First-principles data

DFT (PBEsol) predicts that Fe₃Sn₂ (R3̄m, rhombohedral) (at p = 6 GPa) has a volume of 14.7 Å^3/atom.

DFT (r2SCAN) predicts that Cd₂SeO (P4̄m2, tetragonal) has a me* of 0.07 m_e.

LAK predicts that RuPtP (F4̄3m, cubic) (ε_biax = -0.5% in the (110) plane) has a theoretical bandgap energy of 0.00 eV.

DFT (PBEsol) predicts that ordered Ba₀.₅Sr₀.₅GaH₅ (Imm2, orthorhombic) has a heat of formation of -0.22 eV atom⁻¹.